Calculations on the second transition state in the aqueous cleavage of the Si-O bond of SiH2(OH)-OSiH3 (a cluster model of hydrogen silsesquioxane) by acid hydrolysis with H3O⁺ (3 further explicit waters, etchant at 1 mol/L, associative path; at this point: Si-O breaks and H transfer) with B3LYP-D4/C-PCM yield an interatomic distance r(Si-O) for the bond to the departing group of 2.072 Å and an absolute value of the imaginary frequency of 548 1/cm.